DFT results

GaFrO₂ (I4̄2d, tetragonal) was studied in TASK, where its m_e* equals 0.33 mₑ.

BiRuTa (F4̄3m, cubic) was studied in TASK, where its m_e* equals 0.21 mₑ.

HgCaNaSb (F4̄3m, cubic) was studied in r2SCAN+rVV10, where its m_e* equals 0.18 mₑ.

Al₂STeSe (Cc, monoclinic) was studied in DFT (PBEsol) (remark: doubtful), where its m_e* equals 0.37 mₑ.

GaPOSeS2 (P1) was studied in TASK, where its m_e* equals 0.90 mₑ.

Within r2SCAN meta-GGA, TaAuF₆ (P4₂/mcm, tetragonal) is found to have a m_e* of 0.71 mₑ.

Within r2SCAN+D4, Cs₄HCl₂Br (P2/m, monoclinic) (remark: doubtful) is found to have a m_e* of 0.68 mₑ.

Within HSE06 hybrid DFT, GaGd₃O₆ (R3, rhombohedral) is found to have a m_e* of 0.42 mₑ.